Computed values

AuCuGe₂La (I4̄m2, #119), neutral La interstitial, 25-site supercell, all Δμ = 0 relative to the elemental phases
functional: vdW-DF-cx
remark: doubtful: it includes the strain energy of another functional's geometry
formation energy: 3.55 eV

B₂O₉S₂ (C2, #5), two-dimensional structure, layer number N = 1
functional: PET-MAD-S 1.6+D3(BJ) (machine-learned potential)
cleavage energy: 0.24 J/m²

Y3Sb2Se (P-3m1), S substituting for Se, 1 in 4
functional: DFT-PBEsol
density of states within about 0.4 eV of the Fermi level: 0.304 states/eV per atom

Al₄O₇Zn (C2/c, #15), neutral Al vacancy (site 2 of 2), 48-site supercell, all Δμ = 0 relative to the elemental phases
functional: DFT-r2SCAN
formation energy: 13.06 eV